Computed values

Crystal & Space group & Case & Functional & Configurational energy relative to the ordered R3 structure containing 100% unlike pairs [meV atom⁻¹] \\
\hline
NbTaLi2O6 & R3 & ordered R3 structure with 54% unlike-atom pairs & GGA-PBEsol & 89.34 \\